Calculated properties

## Cl overlayer of adatoms on Si-terminated Mo₅Si₃(110), 1.01 nm² cell
RPBE//rev-vdW-DF2 results
remark: not checked against measurements
average formation energy per adsorbate with respect to Cl₂ gas, 9.0 adsorbates/nm²: -1.43 eV
average formation energy per adsorbate with respect to Cl₂ gas, 9.9 adsorbates/nm²: -1.23 eV

## hydrogen-terminated Si₀.₅Ge₀.₅(100) (2×1 reconstruction, one hydrogen atom at each end of every dimer), band of the antisymmetric deformation of CH3 bonded to N (11 modes per cell) at the reacting site after the step Si-H* + Hf(NMe2)4 → Si-Hf(NMe2)3* + HNMe2, 1.2 nm² cell
rev-vdW-DF2 results
remark: not checked against measurements; one random arrangement of the alloy; the product may have lower forms
infrared intensity per cell for polarization perpendicular to the surface: 16 km/mol

## Ru(0001) at full monolayer H* coverage on fcc sites, HfCl4 adsorbed, 1.01 nm² cell
rev-vdW-DF2//r2SCAN+rVV10 results
remark: not checked against measurements
molecular adsorption energy, E(surface + molecule) − E(surface) − E(molecule): -0.40 eV

## TaCl* + H* → Ta* + HCl* on TaSi₂ (10-12), Si-terminated surface
optB88-vdW//rev-vdW-DF2 results
remark: the same calculation in rev-vdW-DF2 missed its lab check
activation energy relative to the separately adsorbed reactants: 3.04 eV

## monoclinic zirconium dioxide, pair made of an O self-interstitial and a H interstitial defect, charge 0, spin 1/2, about C1 symmetry, nucleus: H with 1 O at 0.97 Å and 1 Zr at 2.54 Å, part of the defect, 2.31 Å from the atom with the most spin
DD-PBE0 on HSE06 geometries results
remark: this charge is never the stable one
A_iso(¹H): -17.6 MHz
electron–nuclear dipolar coupling A_dip of ¹H (A∥ = A_iso + 2A_dip): 13.7 MHz
integrated spin magnetization in the atom's Voronoi volume: 0.003 electrons

## α-quartz SiO2 (P3221), Mg on Si's site next to S on O's site, charge -2, atom: Mg with 3 O at 1.86 to 1.89 Å and 1 S at 2.37 Å, part of the defect
HSE06 ΔSCF on r2SCAN geometries results
remark: such values missed their lab check, which had only other elements; the frozen core may make Mg's shifts 10 to 20% too large
Mg 2p binding energy minus that of magnesium substituting for silicon in charge state -2: 0.31 eV

## α-aluminum oxide (R-3c, rhombohedral), pair made of an Al vacancy and a F-for-O substitution, charge 0, spin 1, about C1 symmetry, nucleus: Al with 6 O at 1.82 to 1.99 Å, 1.93 Å from the atom with the most spin
hybrid DFT (HSE06) results
remark: the isotropic part lacks core polarization
smallest-magnitude principal value of the ²⁷Al hyperfine tensor: -10.7 MHz
aluminum-27 A-tensor principal value ranked second by magnitude: -12.7 MHz
largest-magnitude principal value of the ²⁷Al hyperfine tensor: -12.8 MHz

## B2 nickel monoaluminide, Pt-for-Ni substitution
DFT (PBEsol) results
remark: not checked against measurements
one third of the trace of the isotropic elastic dipole tensor, Tr(P)/3 (positive if the defect expands the lattice): 6.2 eV

## Heusler MgNi₂In (Fm-3m, cubic)
DFT (r2SCAN) results
remark: not checked against measurements
ρλ at constant λ: 7.57 ×10⁻¹⁶ Ω m²

## bare W(110) slab, inhibitor layer of acetone (bound by acetone → C3H5O* + ½ H2), 1.48 nm² cell
r2SCAN+rVV10 results
remark: this method missed its lab check on layers' densities and losses
saturated surface coverage, with filling stopped when sites run out or the energy gain per further molecule is more than 1.9 eV below that of the first: 4.7 molecules per nm²

## an isolated pair of neutral Ru and Ag atoms, lowest electronic state found, head-on collision, by centre-of-mass energy
scalar-relativistic CCSD(T) results
remark: not checked against measurements
closest-approach distance at 1000 eV: 0.697 Å

## Ir (Fm-3m), step along [010] on the (100) surface, unreconstructed, one layer high, from the vicinal (701) surface with terraces 13.4 Å wide
DFT (PBEsol) results
decrease in step formation energy per step period upon structural relaxation: 163 meV
broken-bond count per step-edge repeat length (terrace contribution subtracted, neighbour cut-off 3.25 Å): 2
periodicity L along the step direction: 3.84 Å
height difference between adjacent terraces: 1.92 Å